Simulation summary

Task: estimate the r²SCAN+rVV10 result for a self-trapped electron in RbSbS2 (P-1, #2) (remark: the carrier may be free).
Answer: E_trap 0.44 eV, Ec − Et 1.17 eV and energy cost of the lattice distortion 0.73 eV

Task: estimate the r²SCAN+rVV10 result for a self-trapped electron in Cu2CdGeTe2Se2 (C2, #5) (remark: no self-trapped carrier was found).
Answer: E_trap 0.00 eV

Q: What does DFT (r2SCAN) give for a self-trapped hole in La3InO6 (Cmc21, #36)?
A: The E_trap is 0.50 eV, the trap level above the valence band edge is 1.62 eV and the energy cost of the lattice distortion is 1.12 eV.

Q: What does DFT (r2SCAN) give for a self-trapped electron in SrB2S4 (P21/c, #14)?
A: The E_trap is 0.72 eV, the Ec − Et is 2.08 eV and the energy cost of the lattice distortion is 1.36 eV.

Q: What does r²SCAN+rVV10 give for a self-trapped electron in Sr2SnS4 (Ama2, #40)?
A: The E_trap is 0.57 eV, the Ec − Et is 1.52 eV, the energy cost of the lattice distortion is 0.95 eV and the hopping energy barrier E_hop is 0.25 eV.

Task: estimate the DFT (r2SCAN) result for a self-trapped electron in calcium ferrite-type MgAl2O4 (Pnma, #62) (remark: no self-trapped carrier was found).
Answer: E_trap 0.00 eV

Task: estimate the DFT (r2SCAN) result for a self-trapped hole in TbSF (P4/nmm).
Answer: E_trap 0.01 eV, trap level above the valence band edge 0.85 eV and energy cost of the lattice distortion 0.84 eV

Task: estimate the r²SCAN+rVV10 result for a self-trapped hole in MgMoTeO6 (P21212, #18).
Answer: E_trap 0.55 eV, trap level above the valence band edge 1.45 eV, energy cost of the lattice distortion 0.90 eV and hopping energy barrier E_hop 0.15 eV